Simulation summary

Formula  Space group  System  Functional  Remark  Result
(100) tetragonal Pd4Si surface  P4/nbm, No. 125  11.0-Å-thick slab  r²SCAN  -  nearest-neighbor distance averaged over all atoms 2.338 Å; z_max − z_min of the slab's atomic positions 9.936 Å; shortest interatomic distance d_min 2.258 Å
orthorhombic Mo6NbTa5  Immm, No. 71  neutral B(i) defect, 24-atom supercell, elemental reference states  rev-vdW-DF2  doubtful: it includes the strain energy of another functional's geometry  formation enthalpy 1.24 eV
orthorhombic Ga6Fe6Y  Immm, No. 71  neutral v(Fe) defect (site 1 of 2), 26-atom simulation cell  HSE  -  near-Fermi-level density of states (DOS, window half-width ≈ 0.4 eV) 0.357 states/eV per atom; spin polarization near EF -12.25 %; total spin magnetic moment of the cell 28.23 Bohr magnetons; largest local spin magnetic moment μ_spin 2.897 Bohr magnetons
Nb14MoIn  P4/mmm  V substituting for Nb (site 2 of 5), 1 in 28  HSE  -  substitutional energy 0.46 eV
trigonal Al4In3TiN8  P3m1, No. 156  -  r²SCAN  -  V/N 12.6 Å³ per atom
LiNi2Si  Fm-3m  -  PBEsol+DMFT  -  largest paramagnetic-state d-shell local moment at long times 0.078 Bohr magnetons; max. d-shell μ_inst 0.955 Bohr magnetons; QP mass enhancement 1.275
orthorhombic MoTaV2S8  Pmm2, No. 25  I(S) defect (site 4 of 4), substitution level 1/16  r²SCAN+rVV10  -  near-Fermi-level density of states (DOS, window half-width ≈ 0.4 eV) 0.349 states/eV per atom; spin polarization near EF -13.73 %; total spin magnetic moment of the cell 3.076 Bohr magnetons; largest local spin magnetic moment μ_spin 1.023 Bohr magnetons
monoclinic Cd2PbSe3  C2/c, No. 15  -  GGA-PBEsol  without LO-TO splitting  ω_max(Γ) 163 cm^-1
rhombohedral GaInSc2O6  R3, No. 146  neutral v(In) defect, 40-atom supercell, elemental reference states  PET-OMat-S+D3(BJ) (machine-learned potential)  -  formation enthalpy 7.69 eV
monoclinic Ba2CN2BrI  Cm, No. 8  neutral v(Ba) defect (site 2 of 2), 28-atom simulation cell  BEEF-vdW  -  total spin magnetic moment of the cell 1.991 Bohr magnetons; largest local spin magnetic moment μ_spin 0.281 Bohr magnetons
monoclinic CdSbP  C2, No. 5  Sn(Sb) defect, substitution level 1/8  r²SCAN  -  theoretical energy separation between the highest filled and lowest empty states 0.000 eV
(10-10) hexagonal GaSc3O surface  P63/mmc, No. 194  5.3-Å-thick slab  SevenNet-l3i5 (machine-learned potential)  -  E_surf 1.23 J m⁻²